formula & system & method & remark & result \\
\hline
hydroxylated (001) face of anatase-phase TiO2 bearing 4.7 terminal OH groups per square nanometer & N atom (in C11H24HfN3; bonded to 2 C and Hf; N-C 1.45 Å, N-Hf 2.08 Å) of reacted HfCp(NMe2)3 (turned into C11H24HfN3 (with H from the slab, on O)), adsorbed at a surface density of 0.78 × 10¹⁴ per cm² & PBEsol ΔSCF on r2SCAN+rVV10 geometries & its lab check passed, but had no case like this; the real surface's full reconstruction is left out; other products may be lower & EB(N 1s) (adsorbate-free surface E_vac = 0, calibrated to one experimental line) 402.72 eV \\
adsorbate-free Ru(0001) & N atom (in CH3N; bonded to C, and to 3 Ru of the surface) of the adsorbed product of the step NMe2* → NMe* + CH3* (earlier: NMe2 is adsorbed alone), adsorbed at a surface density of 0.99 × 10¹⁴ per cm² & RPBE ΔSCF on r2SCAN+rVV10 geometries & its lab check passed, but had no case like this; the product may have lower forms & Fermi-referenced N 1s XPS binding energy calibrated to a single measured peak 397.86 eV \\
β-Si3N4(0001) termination carrying 6.0 NH2 + 6.0 NH per nm² & surface N atom (bonded to 3 Si; 1.2 Å below the surface's top heavy atom; one of 3 alike) & PBEsol ΔSCF on r2SCAN+rVV10 geometries & its lab check passed, but had no case like this & N 1s binding energy (referenced to the vacuum level, calibrated to one measured line) 400.74 eV; XPS chemical shift of N 1s from the substrate component 0.19 eV \\
gaseous tetrakis(dimethylamido)tin (Sn(NMe2)4) & N atom (bonded to 2 C and Sn; one of 4 alike), isolated molecule & RPBE ΔSCF on r2SCAN+rVV10 geometries & - & N 1s binding energy (referenced to the vacuum level, calibrated to one measured line) 403.32 eV; shift in N 1s core ionisation energy relative to nitrogen attached to 3 H in NH3 gas -2.20 eV \\
a-InGaZnO4 with OH coverage of 6.9 nm⁻² & N atom (bonded to 3 Si; accepting an H bond from O) of intact adsorbed trisilylamine, adsorbed at a surface density of 0.86 × 10¹⁴ per cm² & r2SCAN ΔSCF on r2SCAN+rVV10 geometries & its lab check passed, but had no case like this; one small patch, and a learned potential made the glass; the surface is metastable, as it has a lower form; at best metastable, as a reacted form is lower & EB(N 1s) (adsorbate-free surface E_vac = 0, calibrated to one experimental line) 402.20 eV \\
hydroxylated monoclinic HfO2(-111), with 2.3 terminal OH and 2.3 bridging OH per nm² & N atom (in C6H18HfN3; bonded to 2 C and Hf) of reacted Hf(NMe2)4 (split into C6H18HfN3 (on Hf and O) and C2H7N (with H from the slab, with no bond to the surface)), coverage 0.76 per nm² & r2SCAN ΔSCF on r2SCAN+rVV10 geometries & its lab check passed, but had no case like this; other products may be lower & EB(N 1s) (adsorbate-free surface E_vac = 0, calibrated to one experimental line) 402.60 eV \\
(0001) surface of α-quartz (SiO2) with 9.7 geminal silanol groups per nm² & N atom (in C8H25N4Zr; bonded to 2 C and Zr; one of 3 alike) of reacted Zr(NMe2)4 (turned into C8H25N4Zr (with H from the slab, on O)), adsorbed at a surface density of 0.70 × 10¹⁴ per cm² & r2SCAN ΔSCF on r2SCAN+rVV10 geometries & its lab check passed, but had no case like this; other products may be lower & EB(N 1s) (adsorbate-free surface E_vac = 0, calibrated to one experimental line) 402.61 eV \\
Mo(110), with half a layer of O in threefold hollows (2×1) & N atom (bonded to 2 C and Zr, and to 2 Mo of the surface) of intact adsorbed Zr(NMe2)4, coverage 0.89 per nm² & PBEsol ΔSCF on r2SCAN+rVV10 geometries & its lab check passed, but had no case like this; partly dissociated, with a bond stretched by over 18% & Fermi-referenced N 1s XPS binding energy calibrated to a single measured peak 398.66 eV \\
adsorbate-free Ir(111) & N atom (in C2H6NSi; bonded to 2 C and Si) of reacted SiH3(NMe2) (split into C2H6NSi (on Ir) and 3 × H (on Ir)), adsorbed at a surface density of 0.98 × 10¹⁴ per cm² & PBEsol ΔSCF on r2SCAN+rVV10 geometries & its lab check passed, but had no case like this; other products may be lower & Fermi-referenced N 1s XPS binding energy calibrated to a single measured peak 398.74 eV \\
bare (10-10) face of AlN & surface N atom (bonded to 3 Al, and to Mg of the adsorbate; 0.1 Å above the adsorbate-free surface's top heavy atom; one of 2 alike) beside intact adsorbed MgCp2, adsorbed at a surface density of 1.08 × 10¹⁴ per cm² & r2SCAN ΔSCF on r2SCAN+rVV10 geometries & its lab check passed, but had no case like this; partly dissociated, with a bond stretched by over 18% & EB(N 1s) (adsorbate-free surface E_vac = 0, calibrated to one experimental line) 400.81 eV; XPS chemical shift of N 1s from the substrate component -0.30 eV; initial-state N 1s chemical shift referenced to the substrate signal -0.29 eV; final-state term of ΔEB(N 1s) relative to the substrate peak -0.01 eV \\
bare C54-TiSi2(001) & N atom (in C12H29N3Ta; bonded to C and Ta) of reacted Ta(NtBu)(NEt2)3 (split into C12H29N3Ta (on Si and Ti) and C4H10N (on Si and Ti)), coverage 0.64 per nm² & RPBE ΔSCF on r2SCAN+rVV10 geometries & its lab check passed, but had no case like this; the thin slab distorts; the surface is metastable, as it has a lower form; other products may be lower & Fermi-referenced N 1s XPS binding energy calibrated to a single measured peak 396.59 eV \\
amorphous Al2O3 with 7.2 OH per nm² & N atom (bonded to C and N, and to Al of the surface) of intact adsorbed 1,2,4-triazole, coverage 0.90 per nm² & PBEsol ΔSCF on r2SCAN+rVV10 geometries & one small patch, and a learned potential made the glass; the surface is metastable, as it has a lower form & EB(N 1s) (adsorbate-free surface E_vac = 0, calibrated to one experimental line) 406.11 eV \\
adsorbate-free Rh(111) & N atom (in C8H24N4Ta; bonded to 2 C and Ta; N-C 1.44 to 1.46 Å, N-Ta 2.04 Å) of reacted Ta(NMe2)5 (split into C8H24N4Ta (on Rh) and C2H6N (on Rh)), adsorbed at a surface density of 1.01 × 10¹⁴ per cm² & r2SCAN ΔSCF on r2SCAN+rVV10 geometries & its lab check passed, but had no case like this; other products may be lower & Fermi-referenced N 1s XPS binding energy calibrated to a single measured peak 397.93 eV \\
gaseous (diethylamino)trimethylsilane (SiMe3(NEt2)) & N atom (bonded to 2 C and Si), isolated molecule & RPBE ΔSCF on r2SCAN+rVV10 geometries & - & N 1s binding energy (referenced to the vacuum level, calibrated to one measured line) 403.33 eV; shift in N 1s core ionisation energy relative to nitrogen attached to 3 H in NH3 gas -2.19 eV \\
bare NiAl(110) & N atom (bonded to 2 H, and to Al and Ni of the surface) of intact adsorbed NH2, coverage 1.08 per nm² & PBEsol ΔSCF on r2SCAN+rVV10 geometries & its lab check passed, but had no case like this & Fermi-referenced N 1s XPS binding energy calibrated to a single measured peak 398.12 eV \\